{"formula": "In on Hf's site near the interface of amorphous HfO2 on amorphous InGa3Zn2O8", "case": "0.4 Å into the amorphous HfO2 from interface 1, at a site bonded to 6 O", "xc": "TASK", "remark": "one site in one model; involves a charge at which the stack's own anions bond to each other; not converged with the cell's size; the same calculation in HSE06 missed its lab check", "effective correlation energy U for defect charge q = 0 [eV]": -0.72}
{"formula": "oxygen vacancy near the interface between Al2O3 and In-terminated InAs(001)", "case": "3.2 Å into the amorphous Al2O3 from interface 2, the lower cation-terminated (001) face of InAs against Al2O3, at a site bonded to 3 Al", "xc": "r2SCAN", "remark": "one site in one model; includes a wider rearrangement of the stack; a nearby site is lower; a lower state of another sort isn't counted; a lower structure may be missing; the same calculation in HSE06 missed its lab check", "effective correlation energy U for defect charge q = +1 [eV]": -2.58}
{"formula": "interstitial C near the polar-face SiO2/4H-SiC interfaces, model 3", "case": "Si-face (0001) 4H-SiC/a-SiO2 interface 1, 1.3 Å on the SiO2 side, bonded to 1 O + 1 Si in the +2 state and to 1 O + 2 Si in the -2 state", "xc": "TASK", "remark": "one site in one model; includes a wider rearrangement of the stack; the same calculation in HSE06 missed its lab check", "effective correlation energy U for defect charge q = +1 [eV]": 0.59, "effective correlation energy U for defect charge q = 0 [eV]": 2.88, "effective correlation energy U for defect charge q = -1 [eV]": 0.07}
{"formula": "Al replacing In near the interface of an amorphous Al2O3 layer on amorphous In3GaZn2O8", "case": "site in the amorphous Al2O3 film, 0.1 Å off interface 1, CN = 5 (O)", "xc": "HSE06", "remark": "one site in one model; involves a charge at which the stack's own anions bond to each other; this method missed its lab check", "effective correlation energy U for defect charge q = +1 [eV]": -0.48}
{"formula": "C replacing Si near the interface of a SiO2 overlayer on Si3N4", "case": "z = 1.8 Å into a-SiO2 (z = 0 at interface 2), bonding neighbors: 1 N, 3 O", "xc": "HISS", "remark": "one site in one model; includes a wider rearrangement of the stack; its depth differs with its charge; the same calculation in HSE06 missed its lab check", "effective correlation energy U for defect charge q = -1 [eV]": -2.67}
{"formula": "Fe on Si's site near the interface of pseudomorphic Si0.75Ge0.25 on Si(001)", "case": "2.1 Å into the Si0.75Ge0.25 from interface 1, site bonded to 4 Si", "xc": "TASK", "remark": "one site in one model", "effective correlation energy U for defect charge q = -1 [eV]": 0.91}
{"formula": "As vacancy near the interface of pseudomorphic In0.5Ga0.5As on InP(001)", "case": "3.7 Å from interface 1 on the In0.5Ga0.5As side, at a site with 2 Ga and 2 In nearest neighbours", "xc": "HISS", "remark": "one site in one model; the defect moves or rebonds away from this site; not converged with the cell's size; the same calculation in HSE06 missed its lab check", "effective correlation energy U for defect charge q = -2 [eV]": -0.34}
{"formula": "N_O substitutional defect near the Al2O3/Al0.25Ga0.75N(0001) interface", "case": "2.8 Å from the Ga-face Al0.25Ga0.75N (0001) interface (interface 1) into the amorphous Al2O3, bonded to 4 Al", "xc": "HSE06", "remark": "one site in one model; includes a wider rearrangement of the stack; its depth differs with its charge; this method missed its lab check", "effective correlation energy U for defect charge q = +2 [eV]": 0.10, "effective correlation energy U for defect charge q = +1 [eV]": 1.54, "effective correlation energy U for defect charge q = 0 [eV]": -1.40}
{"formula": "Ga vacancy near the interface of coherently strained Al0.25Ga0.75N on GaN(0001)", "case": "in GaN, 1.6 Å from interface 2 (GaN (000-1), N face, against Al0.25Ga0.75N), 4 N neighbours", "xc": "r2SCAN", "remark": "one site in one model; the defect moves or rebonds away from this site; the same calculation in HSE06 missed its lab check", "effective correlation energy U for defect charge q = +3 [eV]": 0.89}
{"formula": "V_Ge near the interface of SiO2 on a strain-relaxed Si0.25Ge0.75(001) substrate", "case": "4.7 Å from interface 2 on the Si0.25Ge0.75 side, at a site with 3 Ge and 1 Si nearest neighbours", "xc": "TASK", "remark": "one site in one model; a nearby site is lower; a lower state of another sort isn't counted; includes a wider rearrangement of the stack; the carrier is trapped on other atoms nearby; not converged with the cell's size; the same calculation in HSE06 missed its lab check", "effective correlation energy U for defect charge q = 0 [eV]": 0.52}
{"formula": "oxygen vacancy near the HfO2/GaN(0001) interface", "case": "1.9 Å from the N-face GaN (000-1) interface (interface 2) into the amorphous HfO2, bonded to 2 Hf", "xc": "TASK", "remark": "one site in one model; the same calculation in HSE06 missed its lab check", "effective correlation energy U for defect charge q = 0 [eV]": -0.26, "effective correlation energy U for defect charge q = -1 [eV]": 0.47}
{"formula": "missing O atom near the interface of noncrystalline SiO2 with the β-Ga2O3(-201) surface", "case": "1.2 Å into the β-Ga2O3 from interface 2, at a site bonded to 3 Ga + 1 Si", "xc": "HSE06", "remark": "one site in one model; not converged with the cell's size; this method missed its lab check", "effective correlation energy U for defect charge q = +1 [eV]": -1.04}
{"formula": "H interstitial near the GeO2–Ge(111) interface", "case": "Δz = 2.9 Å into Ge from interface 1, 1 Ge bonded in the +1 state, 1 Ge in the -1 state", "xc": "HISS", "remark": "one site in one model; its depth differs with its charge; the same calculation in HSE06 missed its lab check", "effective correlation energy U for defect charge q = 0 [eV]": 0.25}
{"formula": "Zn on Hf's site near the interface of amorphous HfO2 on amorphous InGaZnO4", "case": "2.6 Å into the amorphous HfO2 from interface 2, at a site bonded to 6 O", "xc": "HSE06", "remark": "one site in one model; includes a wider rearrangement of the stack; involves a charge at which the stack's own anions bond to each other; not converged with the cell's size; this method missed its lab check", "effective correlation energy U for defect charge q = +1 [eV]": 1.29, "effective correlation energy U for defect charge q = 0 [eV]": 0.19}
{"formula": "oxygen vacancy near the interface between Al2O3 and In-terminated InP(001)", "case": "1.1 Å into the amorphous Al2O3 from interface 1, the upper cation-terminated (001) face of InP against Al2O3, at a site bonded to 2 Al + 1 In", "xc": "r2SCAN", "remark": "one site in one model; a lower structure may be missing; the same calculation in HSE06 missed its lab check", "effective correlation energy U for defect charge q = +1 [eV]": 0.22}
{"formula": "V_Ga near the interface of HfO2 with the (110) face of GaAs", "case": "d = 3.3 Å from interface 2 into GaAs, bottom (110) face of GaAs facing HfO2, 4-fold As coordination", "xc": "r2SCAN", "remark": "one site in one model; a broken-symmetry spin state; the same calculation in HSE06 missed its lab check", "effective correlation energy U for defect charge q = -1 [eV]": 0.28, "effective correlation energy U for defect charge q = -2 [eV]": 0.33}
{"formula": "interstitial O near the a-HfO2/a-In2O3 interface", "case": "1.1 Å into the amorphous In2O3 from interface 2, bonded to 2 In + 1 O at charge +2, bonded to 1 Hf + 3 In at charge -2", "xc": "HISS", "remark": "one site in one model; includes a wider rearrangement of the stack; the defect moves or rebonds away from this site; not converged with the cell's size; the same calculation in HSE06 missed its lab check", "effective correlation energy U for defect charge q = -1 [eV]": -1.31}
{"formula": "near-interface interstitial O atom in the Al2O3-on-GaN(0001) stack", "case": "3.8 Å from interface 1 into the amorphous Al2O3, Ga-polar (0001) GaN/Al2O3, 2 Al + 1 O neighbours in charge state 0, 3 Al in charge state -2", "xc": "HISS", "remark": "one site in one model; the same calculation in HSE06 missed its lab check", "effective correlation energy U for defect charge q = -1 [eV]": -0.96}
{"formula": "Si vacancy near the HfSiO4/Si(001) interface", "case": "0.4 Å into the Si from interface 1, the upper (001) face of Si against HfSiO4, at a site bonded to 2 O + 2 Si", "xc": "HSE06", "remark": "one site in one model; includes a wider rearrangement of the stack; not converged with the cell's size; this method missed its lab check", "effective correlation energy U for defect charge q = -1 [eV]": -0.69}
{"formula": "Al vacancy near the interface of pseudomorphic Al0.5Ga0.5N on GaN(0001)", "case": "depth 1.6 Å in Al0.5Ga0.5N from interface 1, GaN Ga-face (0001) contacting Al0.5Ga0.5N, bonded to 4 N", "xc": "r2SCAN", "remark": "one site in one model; the defect moves or rebonds away from this site; a broken-symmetry spin state; the same calculation in HSE06 missed its lab check", "effective correlation energy U for defect charge q = +2 [eV]": -0.49, "effective correlation energy U for defect charge q = +1 [eV]": 0.08}
{"formula": "As-site O near the Al2O3/In0.5Ga0.5As(001) interface with arsenic-terminated In0.5Ga0.5As", "case": "9.4 Å into the In0.5Ga0.5As from interface 2, the lower As-terminated (001) face of In0.5Ga0.5As against Al2O3, at a site bonded to 2 Ga + 2 In", "xc": "r2SCAN", "remark": "one site in one model; the same calculation in HSE06 missed its lab check", "effective correlation energy U for defect charge q = 0 [eV]": -0.23}
{"formula": "O interstitial near the m-ZrO2(001)/a-SiO2 interface", "case": "3.6 Å into the monoclinic ZrO2 from interface 1, bonded to 1 O + 3 Zr at charge +2, bonded to 3 Zr at charge -2", "xc": "HSE06", "remark": "one site in one model; includes a wider rearrangement of the stack; the defect moves or rebonds away from this site; its depth differs with its charge; this method missed its lab check", "effective correlation energy U for defect charge q = -1 [eV]": -1.94}
{"formula": "near-interface oxygen vacancy in a-La2O3/a-HfO2", "case": "site in the amorphous La2O3 film, 4.9 Å off interface 1, CN = 4 (La)", "xc": "TASK", "remark": "one site in one model; not converged with the cell's size; the same calculation in HSE06 missed its lab check", "effective correlation energy U for defect charge q = 0 [eV]": 0.18}
{"formula": "interstitial H near the interface of nitrided SiO2 on Si(110)", "case": "5.1 Å into the amorphous SiO2 from interface 2, bonded to 1 O at charge +1, bonded to 1 Si at charge -1", "xc": "HISS", "remark": "one site in one model; its depth differs with its charge; the same calculation in HSE06 missed its lab check", "effective correlation energy U for defect charge q = 0 [eV]": -1.77}
{"formula": "a Ge vacancy near the interface of HfO2 on Ge(001)", "case": "3.2 Å into the Ge from interface 1, the upper (001) face of Ge against HfO2, at a site bonded to 4 Ge", "xc": "HSE06", "remark": "one site in one model; includes a wider rearrangement of the stack; an unsure charge correction; this method missed its lab check", "effective correlation energy U for defect charge q = +3 [eV]": 0.14, "effective correlation energy U for defect charge q = +2 [eV]": 0.57, "effective correlation energy U for defect charge q = +1 [eV]": 0.43}
{"formula": "N-for-O substitution in amorphous In-Zn oxide with 5 In to every 1 Zn", "case": "at an O site with original In–O bond lengths of 2.05, 2.09 and 2.09 Å", "xc": "DD-PBE0", "remark": "a learned potential made the glass; not checked against measurements, and a related check on crystals missed; a single hole may be bound too weakly; one site in one model; may include the glass's own relaxation; includes a lasting rearrangement of the glass", "effective electron correlation energy (U) [eV]": -0.75}
{"formula": "near-interface V_Ge in a SiO2/Si0.5Ge0.5(001) stack (Si0.5Ge0.5 strained to the Si lattice)", "case": "6.4 Å from interface 1 on the Si0.5Ge0.5 side, at a site with 2 Ge and 2 Si nearest neighbours", "xc": "HISS", "remark": "one site in one model; a nearby site is lower; a lower state of another sort isn't counted; the same calculation in HSE06 missed its lab check", "effective correlation energy U for defect charge q = 0 [eV]": 0.54, "effective correlation energy U for defect charge q = -1 [eV]": 0.39, "effective correlation energy U for defect charge q = -2 [eV]": 0.43}
{"formula": "molecular O2 at an interstitial site in a-Ga-Zn-O (Ga:Zn atomic ratio 1:1)", "case": "void-adjacent site average", "xc": "r2SCAN", "remark": "a learned potential made the glass; not checked against measurements, and a related check on crystals missed", "effective electron correlation energy (U) [eV]": 0.05}
{"formula": "In vacancy near the interface of HfO2 on In-terminated InAs(001)", "case": "1.0 Å deep in InAs from its bottom cation-terminated (001) interface with HfO2 (interface 2), site with 2 As and 2 O nearest neighbors", "xc": "r2SCAN", "remark": "one site in one model; the defect moves or rebonds away from this site; the same calculation in HSE06 missed its lab check", "effective correlation energy U for defect charge q = +2 [eV]": -0.48, "effective correlation energy U for defect charge q = +1 [eV]": 0.91, "effective correlation energy U for defect charge q = 0 [eV]": -0.30}
{"formula": "As vacancy near the interface of pseudomorphic Al0.25Ga0.75As on GaAs(001)", "case": "6.4 Å into the GaAs from interface 1, site bonded to 4 Ga", "xc": "HSE06", "remark": "one site in one model; the defect moves or rebonds away from this site; not converged with the cell's size; this method missed its lab check", "effective correlation energy U for defect charge q = -1 [eV]": 0.59, "effective correlation energy U for defect charge q = -2 [eV]": -0.47}
{"formula": "O interstitial at SiO2/polar GaN interfaces", "case": "0.1 Å inside GaN from interface 1, where its (0001) Ga face meets SiO2, bonds to 2 Si in charge state 0 and to 2 Ga in charge state -2", "xc": "HSE06", "remark": "one site in one model; the defect moves or rebonds away from this site; this method missed its lab check", "effective correlation energy U for defect charge q = -1 [eV]": 0.11}
{"formula": "O_i near the SiO2/Si-strained Si0.75Ge0.25(110) interface", "case": "host a-SiO2, depth from interface 1: 3.3 Å, bonded neighbors: 2 Si at q = 0, 2 Si at q = -2", "xc": "r2SCAN", "remark": "one site in one model; its rebonding leaves an atom further out short of a bond; not converged with the cell's size; the same calculation in HSE06 missed its lab check", "effective correlation energy U for defect charge q = -1 [eV]": 0.62}